Simulation summary

r2SCAN+rVV10 predicts that the reaction SiH2(g) → SiH2* (addition to dangling bonds; the Si atom bridges the two sites) at two neighbouring atoms of a step's edge (bare C and bare C) on stepped (0001) surface of 4H-SiC (bilayer step height), all other surface sites capped by H (slab model with a 2.62 nm² lateral cell) has a Si-C distance at the transition state (a bond that the reaction forms, shorter of two) of 1.87 Å, a Si-C distance at the transition state (a bond that the reaction forms, longer of two) of 2.68 Å and a lower bound on the transition state's imaginary frequency of 111 cm-1.